First-principles data

- HfTe2, sheet: HSEsol computed band gap Eg 0.0 eV